Simulation summary

crystal, space group, system, method, result
α-MnNaO2, C2/m, -, r2SCAN+U+rVV10, bulk modulus 111 GPa
CdNaRbO2, C2/m, -, r²SCAN, magnetic moment 0.00 μB/atom
CuMn2O6, P-31m, -, r2SCAN+U+rVV10, shear modulus 79 GPa; Young's modulus 205 GPa
B11 TiAg, P4/nmm, -, "PBEsol+DMFT at 600 K with a fixed double counting, paramagnetic", "paramagnet's gap by DMFT 0.0 eV; mass enhancement by DMFT 1.12; electronic heat capacity coefficient γ by DMFT, per formula unit 1.9 mJ/(mol K²); instantaneous local moment by DMFT 1.671 μB; lasting local moment by DMFT 0.04 μB"
LiSi3P3, Pbam, -, r²SCAN, magnetic moment 0.00 μB/atom
Ca2CrNbO6, P21/c, -, r²SCAN, shear modulus 104 GPa; Young's modulus 262 GPa
Ho3AlC3, Pnma, (100) surface, r²SCAN, surface energy 1.14 J/m2
D03 GaFe3, -, -, r²SCAN, density 8.10 g/cm³; energy above competing phases 65 meV/atom; cohesive energy 4.27 eV/atom; states at Fermi level 1.19 per eV per atom
RbSc2F7, Cmmm, -, r²SCAN, magnetic moment 0.00 μB/atom
hexagonal GeSb4Te7, -, (10-14) surface, r2SCAN+rVV10, surface energy 0.38 J/m2
Ga7Ni5Y, Imm2, -, r²SCAN, volume 13.8 Å³/atom
In2Ni6Y3, Im-3m, -, "PBEsol+DMFT at 600 K with a fixed double counting, paramagnetic", "paramagnet's gap by DMFT 0.0 eV; mass enhancement by DMFT 1.18; electronic heat capacity coefficient γ by DMFT, per formula unit 23.9 mJ/(mol K²); largest instantaneous local moment along one axis by DMFT 1.00 μB; paramagnet's largest lasting local moment along one axis by DMFT 0.05 μB"